Calculated properties

Calculations on an M-phase (P21/c) Hf₀.₅Zr₀.₅O₂ (011) film with 8 layers of metal ions and vacuum on both sides (Hf and Zr in alternate planes, at -1.5% biaxial strain, bare) with r²SCAN+rVV10 (remark: not checked against measurements) yield an average Bader charge on the cations of cation plane 7, counting from the surface of higher vacuum energy of 2.63 e and an average Bader charge on the cations of cation plane 8, counting from the surface of higher vacuum energy of 2.58 e.